Calculated properties

TlCuZrSe3 (space group Cmcm) by a calculation of effective masses (r2SCAN on HSE06's structure, without spin-orbit coupling) -> average effective mass of holes 0.51 m0, m*_DOS,e 1.01 m0, effective electron mass mn* in the direction of lowest mass 0.28 m0, heaviest principal electron mass 2.99 m0, energy of the next band above the CBM at the same k-point, relative to the CBM 0.23 eV, m*_DOS,h 1.19 m0
EuLi₄P₂ (space group R3̄m) by r²SCAN -> ΔEf -0.96 eV per atom
CdHo (space group Pm3̄m) by PBEsol, at 300 K with vibrations -> atomic volume at room temperature with phonon contributions (PBEsol) 24.82 Å3/atom
calcite-type AlBO₃ (space group R3̄c) by HSE -> calculated minimum vertical gap between the valence and conduction bands 8.07 eV